Compound & Space group & Theory & Remark & Result \\
\hline
Au-Pt compound Au5Pt & P4/mmm & PBEsol & - & lowest optical phonon at the zone centre (negative if imaginary) 39.62 cm⁻¹ \\
rhodium copper germanide Rh2CuGe & Fm-3m & optB86b-vdW & without LO-TO splitting & highest zone-center phonon frequency 226 cm⁻¹ \\